First-principles data

TaAl2 (Cmcm); DFT-LDA (remark: doubtful: it includes the strain energy of another functional's geometry); heat of formation -0.25 eV per atom
Au3Na2KSbP (R3m); PET-OMAD-S (machine-learned potential); G_VRH 12.62 GPa; polycrystalline Young's modulus (Hill) 33.35 GPa; highest Γ-point phonon frequency of the simulation cell 325.4 1/cm; excess enthalpy over a mechanical mixture of R-3m KNa2Au3P2 and R-3m KNa2Au3Sb2 8.659 meV/atom; polycrystalline Poisson's ratio ν (Hill average) 0.322; polycrystalline P-wave velocity 2.601 km s⁻¹
SbGaSO6 (P312); r²SCAN0; calculated energy band gap 3.57 eV
caesium dichlorobromide (CsBrCl2) (R-3m); TASK; calculated minimum direct band gap 3.303 eV
Ti4WPd3 (P4/mmm); GGA-PBEsol; c33 227.1 GPa; c44 54.78 GPa; polycrystalline Poisson's ratio ν (Hill average) 0.391; polycrystalline P-wave velocity 5.007 km s⁻¹; aggregate shear-wave velocity VS 2.122 km s⁻¹; Debye temperature from elastic constants 287.5 K
InBAl6N8 (P3m1); HSE06 hybrid DFT; calculated energy band gap 2.31 eV
ZnAgNi2 (Fm-3m), at 16 GPa; r2SCAN meta-GGA (remark: without LO-TO splitting); highest phonon wavenumber at q = 0 (without LO–TO splitting) 277 1/cm
MnHgCl2 (C2/m), +2.4% biaxial strain in the (010) plane; r2SCAN meta-GGA; magnetic moment 0.00 μB/atom